Computed values

Task: estimate the harmonic transition-state theory on rev-vdW-DF2 result for dissociation of adsorbed C2H2 into CHC* and H* on Si-terminated C54 TiSi2(111) (remark: this method missed its lab check on barriers).
Answer: 200 °C forward rate constant, log10(k/s⁻¹) -3.7, 300 °C forward rate constant, log10(k/s⁻¹) -0.7, 400 °C forward rate constant, log10(k/s⁻¹) 1.4, log10 of the reverse rate constant in s⁻¹ at 300 °C, per site at unit coverages 3.2 and log10 of the reactive sticking probability at 300 °C 0.0

Task: estimate the harmonic transition-state theory on RPBE//rev-vdW-DF2 result for Mo(NH3)Cl2* → MoCl2* + NH3* on the Mo/N-terminated β-Mo2N(001) surface.
Answer: 200 °C forward rate constant, log10(k/s⁻¹) 5.1, 300 °C forward rate constant, log10(k/s⁻¹) 6.6 and 400 °C forward rate constant, log10(k/s⁻¹) 7.7

Task: estimate the harmonic transition-state theory on RPBE//rev-vdW-DF2 result for the reaction Rh(PF3)* → Rh* + PF3* on Rh(111) precovered with 3.0 PF3 per nm² (surface cell area 1.01 nm²) (remark: the layer rearranges into a higher form than its reference, and a lower one may exist; no saddle, and the path may rise further).
Answer: 200 °C forward rate constant, log10(k/s⁻¹) 3.6, 300 °C forward rate constant, log10(k/s⁻¹) 5.0, 400 °C forward rate constant, log10(k/s⁻¹) 6.1 and log10 of the reverse rate constant in s⁻¹ at 300 °C, per site at unit coverages 5.2

Task: estimate the harmonic transition-state theory on RPBE//rev-vdW-DF2 result for the surface reaction C2H5_ads → C2H4_ads + H_ads on single-crystal Ru(10-15).
Answer: 200 °C forward rate constant, log10(k/s⁻¹) 12.6, 300 °C forward rate constant, log10(k/s⁻¹) 12.7, 400 °C forward rate constant, log10(k/s⁻¹) 12.8 and log10 of the reverse rate constant in s⁻¹ at 300 °C, per site at unit coverages 7.7

Task: estimate the harmonic transition-state theory on r²SCAN+rVV10//rev-vdW-DF2 result for the elementary step Al(N(CH3)2)3* + RhCl(PF3)2* → Al(N(CH3)2)3Cl* + Rh(PF3)2* on RhAl(110) with mixed Al/Rh termination (remark: the same calculation in rev-vdW-DF2 missed its lab check on barriers; the saddle is only one stage's, and another may be higher; a much lower path may exist; DFT didn't follow the whole path).
Answer: common logarithm of the rate constant of the forward reaction in s⁻¹ per site, at 200 °C and unit coverages -12.1, common logarithm of the rate constant of the forward reaction in s⁻¹ per site, at 300 °C and unit coverages -8.0, common logarithm of the rate constant of the forward reaction in s⁻¹ per site, at 400 °C and unit coverages -5.1 and log10 of the reverse rate constant in s⁻¹ at 300 °C, per site at unit coverages -12.6

Q: What does harmonic transition-state theory on rev-vdW-DF2 give for the reaction SiH2N(C(CH3)(NCH(CH3)2))(CH(CH3)2)* → iPr-amd* + SiH2* on Ni/Si-terminated NiSi(010) (axes b < a < c) (iPr-amd: N,N'-diisopropylacetamidinate) (remark: this method missed its lab check on barriers)?
A: The 200 °C forward rate constant, log10(k/s⁻¹) is 4.9, the 300 °C forward rate constant, log10(k/s⁻¹) is 6.3, the 400 °C forward rate constant, log10(k/s⁻¹) is 7.2 and the log10 of the reverse rate constant in s⁻¹ at 300 °C, per site at unit coverages is 0.8.

Q: What does harmonic transition-state theory on r²SCAN+rVV10//rev-vdW-DF2 give for the reaction Si2H6* → SiH3SiH2* + H* on Si-terminated tetragonal MoSi2(112) (remark: the same calculation in rev-vdW-DF2 missed its lab check on barriers)?
A: The 200 °C forward rate constant, log10(k/s⁻¹) is 8.2, the 300 °C forward rate constant, log10(k/s⁻¹) is 8.8, the 400 °C forward rate constant, log10(k/s⁻¹) is 9.3, the log10 of the reverse rate constant in s⁻¹ at 300 °C, per site at unit coverages is -2.0 and the log10 of the reactive sticking probability at 300 °C is -3.3.

Q: What does harmonic transition-state theory on r²SCAN+rVV10//rev-vdW-DF2 give for CH3* → CH2* + H* on Co/Si-terminated CoSi(100) (remark: the same calculation in rev-vdW-DF2 missed its lab check on barriers; the slab's lower magnetic state isn't used)?
A: The 200 °C forward rate constant, log10(k/s⁻¹) is 7.9, the 300 °C forward rate constant, log10(k/s⁻¹) is 8.8, the 400 °C forward rate constant, log10(k/s⁻¹) is 9.4 and the log10 of the reverse rate constant in s⁻¹ at 300 °C, per site at unit coverages is 12.7.

Q: What does harmonic transition-state theory on rev-vdW-DF2 give for the surface reaction CHCC(C)CHCHC_ads → CHCCCHCHC_ads + C_ads over Ir(211) (remark: this method missed its lab check on barriers; a much lower path may exist)?
A: The 200 °C forward rate constant, log10(k/s⁻¹) is -3.3, the 300 °C forward rate constant, log10(k/s⁻¹) is -0.4, the 400 °C forward rate constant, log10(k/s⁻¹) is 1.6 and the log10 of the reverse rate constant in s⁻¹ at 300 °C, per site at unit coverages is -2.2.

Task: estimate the harmonic transition-state theory on optB88-vdW//rev-vdW-DF2 result for SiCl2OH* dissociation to SiCl2* + OH* over the Ru/Si-terminated CsCl-type RuSi(110) slab (remark: the same calculation in rev-vdW-DF2 missed its lab check on barriers).
Answer: 200 °C forward rate constant, log10(k/s⁻¹) 3.1, 300 °C forward rate constant, log10(k/s⁻¹) 4.8, 400 °C forward rate constant, log10(k/s⁻¹) 6.0 and log10 of the reverse rate constant in s⁻¹ at 300 °C, per site at unit coverages 10.2

Q: What does harmonic transition-state theory on r²SCAN+rVV10//rev-vdW-DF2 give for splitting of W(CH3)2* into co-products W(CH3)* and CH3* on the (110) face of tungsten (remark: the same calculation in rev-vdW-DF2 missed its lab check on barriers)?
A: The 200 °C forward rate constant, log10(k/s⁻¹) is 4.8, the 300 °C forward rate constant, log10(k/s⁻¹) is 6.2, the 400 °C forward rate constant, log10(k/s⁻¹) is 7.2 and the log10 of the reverse rate constant in s⁻¹ at 300 °C, per site at unit coverages is 6.6.

Task: estimate the harmonic transition-state theory on rev-vdW-DF2 result for TaNCl2_ad → TaCl2_ad + N_ad on TaN(10-11) (ε phase, N termination) (remark: this method missed its lab check on barriers; the saddle has no imaginary mode on a rigid slab).
Answer: 200 °C forward rate constant, log10(k/s⁻¹) -4.0, 300 °C forward rate constant, log10(k/s⁻¹) -1.1, 400 °C forward rate constant, log10(k/s⁻¹) 1.0 and log10 of the reverse rate constant in s⁻¹ at 300 °C, per site at unit coverages 8.2

Q: What does harmonic transition-state theory on rev-vdW-DF2 give for MoF(ad) + H(ad) → Mo(ad) + HF(ad) on Mo(111) (remark: this method missed its lab check on barriers; the saddle is only one stage's, and another may be higher; DFT didn't follow the whole path)?
A: The common logarithm of the rate constant of the forward reaction in s⁻¹ per site, at 200 °C and unit coverages is -8.2, the common logarithm of the rate constant of the forward reaction in s⁻¹ per site, at 300 °C and unit coverages is -4.4, the common logarithm of the rate constant of the forward reaction in s⁻¹ per site, at 400 °C and unit coverages is -1.7 and the log10 of the reverse rate constant in s⁻¹ at 300 °C, per site at unit coverages is 11.1.

Q: What does harmonic transition-state theory on rev-vdW-DF2 give for the reaction CH3CHCH* → CH3CCH* + H* on Al/Sc-terminated Al3Sc(111) (remark: this method missed its lab check on barriers)?
A: The 200 °C forward rate constant, log10(k/s⁻¹) is 8.7, the 300 °C forward rate constant, log10(k/s⁻¹) is 9.3, the 400 °C forward rate constant, log10(k/s⁻¹) is 9.7 and the log10 of the reverse rate constant in s⁻¹ at 300 °C, per site at unit coverages is 6.3.

Task: estimate the harmonic transition-state theory on RPBE//rev-vdW-DF2 result for the reaction Al(acac)(CH3)* → Al(acac)* + CH3* on Al-terminated θ-CuAl2(001) (acac: acetylacetonate).
Answer: 200 °C forward rate constant, log10(k/s⁻¹) 2.1, 300 °C forward rate constant, log10(k/s⁻¹) 4.2 and 400 °C forward rate constant, log10(k/s⁻¹) 5.7

Q: What does harmonic transition-state theory on r²SCAN+rVV10//rev-vdW-DF2 give for the step with initial state CN* and final state C* + N* on Co (0001) (remark: the same calculation in rev-vdW-DF2 missed its lab check on barriers)?
A: The 200 °C forward rate constant, log10(k/s⁻¹) is -12.3, the 300 °C forward rate constant, log10(k/s⁻¹) is -7.9, the 400 °C forward rate constant, log10(k/s⁻¹) is -4.8 and the log10 of the reverse rate constant in s⁻¹ at 300 °C, per site at unit coverages is 3.4.